Calculated properties

crystal  space group  system  method  remark  result
NbN (niobium nitride)  P-6m2, no. 187  Al dissolved, rich limits set by the pure elements or spontaneous vacancies, ignoring other compounds  PBEsol on r2SCAN geometries  not checked against measurements  equilibrium activation energy of diffusion as an interstitial, from its most stable site (Nb-rich) 8.38 eV; equilibrium activation energy of diffusion as an interstitial, from its most stable site (N-rich) 11.04 eV
gas-phase reaction AlCl2(OMe) → AlCl2 + OMe  -  -  a collision-limit estimate on ωB97M(2)//PBE0-D3(BJ)  not checked against measurements  log10 of an upper bound on the high-pressure rate constant in s⁻¹ (200 °C) -33.4; log10 of an upper bound on the high-pressure rate constant in s⁻¹ (300 °C) -24.3; log10 of an upper bound on the high-pressure rate constant in s⁻¹ (400 °C) -18.0